Compound  Space group  System  Method  Remark  Result
2H-tungsten diselenide  -  tin-on-tungsten substitution (Sn_W)  DD-RSH-CAM  -  zero phonon line (electron capture at charge 0) 0.94 eV; relaxation energy (electron capture at charge 0) 0.06 eV; emission peak if radiative (electron capture at charge 0) 0.88 eV; emission width at 300 K (electron capture at charge 0) 0.13 eV
α-quartz SiO2  P3221  As on Si's site next to a vacancy of Si, charge 0, spin 1/2, about C1 symmetry, nucleus: Si with 4 O at 1.60 to 1.69 Å, 2.44 Å from the atom with the most spin  PBEsol on HSE06 geometries  the isotropic part lacks core polarization  isotropic ²⁹Si hyperfine coupling a 10.9 MHz; axial ²⁹Si hyperfine coupling b (A∥ = a + 2b) 0.86 MHz
tetragonal (P42/nmc) phase of Hf0.5Zr0.5O2 doped with Y on 6.25% of cation sites, with 1.56% of the O sites vacant for charge compensation  -  in-plane lattice fixed to the polar phase's (111) plane at -2% biaxial strain, most stable orientation of this phase, one Hf15Zr15Y2O63 special quasirandom structure  PBEsol  the same calculation in r2SCAN+rVV10 missed its lab check; the tetragonal cell is distorted, and is tetragonal only on average  energy relative to the polar Pca21 film -2.6 meV per formula unit
clean NiAl(110)  -  surface Al atom (bonded to 6 Ni and 2 Al, and to O of the adsorbate; 0.2 Å above the adsorbate-free surface's top heavy atom) beside intact adsorbed hexafluoroacetylacetone (enol), surface coverage 1.08 nm⁻²  r2SCAN+rVV10  -  shortest bond length Al-Ni 2.45 Å; longest bond length Al-Ni 2.71 Å; shortest bond length Al-Al 2.84 Å; longest bond length Al-Al 2.94 Å; bond length Al-O (to the adsorbate) 1.85 Å